| compound | case | functional | remark | QCC C_Q for In-115 [MHz] |
|---|---|---|---|---|
| InGaZnO4 with an amorphous structure | In atom (bonded to 5 O; 3.50 Å from the defect) at interstitial H (charge -1; as a hydroxyl; nearest metals Ga at 2.4 Å, Ga at 2.6 Å, Zn at 2.9 Å, In at 2.9 Å and Zn at 3.0 Å) | HSE06 on r²SCAN geometries | such values missed their lab check, which had only other elements; a learned potential made the glass; it may ionize in a larger cell; metals trap two of the electrons, and in HSE06 such forms are almost never as stable as charge +1; includes a lasting rearrangement of the glass | 79 |